First-principles data

Formula  Space group  Case  Method  ⟨vF⟩ [×10⁵ m/s]
vanadium diphosphide (VP₂)  C2/m  r2SCAN-optimized geometry with lattice parameters b < c < a  r2SCAN  3.15